Simulation summary

Q: What does r²SCAN give for F at the Σ17 (530)[001] symmetric tilt grain boundary in bcc W (one solute atom per 0.88 nm²) (remark: not checked against measurements; a lower, rearranged form isn't counted)?
A: The free-surface segregation energy from a substitutional site in bulk W (negative if bound) (solute at its most stable site on either fracture surface) is -7.10 eV.